{"formula": "Au₃Ag₄", "sg": "C2/m, monoclinic", "case": "(001) facet, 12.5 Å thick", "xc": "HSE06", "calculated band gap [eV]": 0.00}
{"formula": "ScPd₆Sn₂", "sg": "P6̄2m, hexagonal", "case": "(101̄0) facet, 12.9 Å thick", "xc": "r2SCAN+SOC", "calculated band gap [eV]": 0.00}
{"formula": "CdGaNO", "sg": "Pca21", "case": "(110) surface, 8.9 Å film", "xc": "HSE06", "calculated band gap [eV]": 1.88}
{"formula": "MnFe₂CoNi₂", "sg": "P4/mmm, tetragonal", "case": "(110) facet, 3.4 Å thick", "xc": "LDA", "calculated band gap [eV]": 0.00}
{"formula": "U3ReO12", "sg": "Im-3m", "xc": "HISS", "remark": "doubtful", "calculated band gap [eV]": 0.00}
{"formula": "Cs₂KRbCa₄Bi₄", "sg": "I4mm, tetragonal", "xc": "DD-RSH-CAM+SOC", "calculated band gap [eV]": 1.35}
{"formula": "UTi₂O₆", "sg": "C2/m, monoclinic", "xc": "HSE06", "remark": "doubtful", "calculated band gap [eV]": 1.32}
{"formula": "Eu2PBr", "sg": "R-3m", "xc": "TM", "calculated band gap [eV]": 0.00}
{"formula": "SmTlS₂", "sg": "R3̄m, rhombohedral", "xc": "HSE06", "calculated band gap [eV]": 0.00}
{"formula": "WMn2Ga", "sg": "P4/mmm", "xc": "HSE06", "calculated band gap [eV]": 0.00}
{"formula": "MnP-type iridium monosilicide", "sg": "Pnma, orthorhombic", "case": "(110) facet, 5.6 Å thick", "xc": "HSE06", "calculated band gap [eV]": 0.00}
{"formula": "InGe₆Te₈", "sg": "R3̄, rhombohedral", "case": "atomically thin sheet, layer count 1", "xc": "HSE06", "calculated band gap [eV]": 0.00}
{"formula": "Sc₂Co₂RhSn₂", "sg": "Cm, monoclinic", "xc": "HSE06", "calculated band gap [eV]": 0.00}
{"formula": "Ti₃WRu₄", "sg": "R3̄m, rhombohedral", "xc": "PBEsol", "calculated band gap [eV]": 0.00}
{"formula": "BaAuBiSe₃", "sg": "P2₁/m, monoclinic", "case": "(010) facet, 6.4 Å thick", "xc": "WC", "remark": "doubtful: the cells may differ in a second way, such as a distortion that only some of them made, so their differences needn't come from the stated change", "calculated band gap [eV]": 0.88}
{"formula": "HgSb₂S₂Cl₂", "sg": "C2/m, monoclinic", "xc": "PBEsol", "calculated band gap [eV]": 0.87}
{"formula": "Sc₄AgZn", "sg": "P4/mmm, tetragonal", "case": "(110) facet, 4.6 Å thick", "xc": "HSEsol", "calculated band gap [eV]": 0.00}
{"formula": "MgZnSi₂O₆", "sg": "C2/c, monoclinic", "xc": "HSE12", "calculated band gap [eV]": 6.54}
{"formula": "Cs3Na3As2", "sg": "R-3m", "xc": "r²SCAN", "calculated band gap [eV]": 0.59}
{"formula": "TiPo", "sg": "P6₃/mmc, hexagonal", "case": "(101̄0) facet, 9.7 Å thick", "xc": "N12", "calculated band gap [eV]": 0.00}
{"formula": "TiRuSi", "sg": "Pnma", "case": "(010) surface, 7.9 Å film", "xc": "HSE06", "calculated band gap [eV]": 0.00}
{"formula": "NbNi₂", "sg": "I4/mmm, tetragonal", "xc": "HSE06", "calculated band gap [eV]": 0.00}
{"formula": "SrMgCdSbBi", "sg": "Cm, monoclinic", "xc": "RS-DDH+SOC", "calculated band gap [eV]": 0.20}
{"formula": "PdAgSn₄", "sg": "P4/mmm, tetragonal", "case": "(101) facet, 15.1 Å thick", "xc": "HSE06", "calculated band gap [eV]": 0.00}
{"formula": "Ru₂Co", "sg": "P6̄m2, hexagonal", "case": "(112̄0) facet, 6.6 Å thick", "xc": "PBEsol", "calculated band gap [eV]": 0.00}
{"formula": "Ag5F3Br2", "sg": "C2/m", "case": "(100) surface, 5.1 Å film", "xc": "HSEsol+SOC", "calculated band gap [eV]": 2.27}
{"formula": "HfNiAuAl", "sg": "P3̄m1, trigonal", "case": "(101̄0) facet, 3.7 Å thick", "xc": "TM", "calculated band gap [eV]": 0.00}
{"formula": "Cs₂ZnSnTe₄", "sg": "I4̄2m, tetragonal", "case": "(100) facet, 18.0 Å thick", "xc": "HSE06", "calculated band gap [eV]": 1.90}
{"formula": "TaRh₂", "sg": "Cmcm, orthorhombic", "case": "(001) facet, 3.9 Å thick", "xc": "HSE06", "calculated band gap [eV]": 0.00}
{"formula": "NiIn₂", "sg": "Fddd, orthorhombic", "xc": "HSE06", "calculated band gap [eV]": 0.00}
{"formula": "TaRuAu", "sg": "I4mm", "case": "(100) surface, 13.2 Å film", "xc": "r²SCAN", "calculated band gap [eV]": 0.00}
{"formula": "Ca2VO4", "case": "(010) film, about 14 Å thick (on the ordered crystal's own axes), with Pb for the outermost Ca", "xc": "HSE06", "remark": "doubtful", "calculated band gap [eV]": 1.63}